When pyridine adsorbed on bare amorphous Al2O3 (molecular adsorption, coverage 0.90 nm⁻²) is calculated with r²SCAN+rVV10 (remark: one small patch, and a learned potential made the glass; a bond of the surface opens), the shortest bond from adsorbate N to surface Al is 2.00 Å and the largest change in C-N bond length on adsorption is 0.014 Å.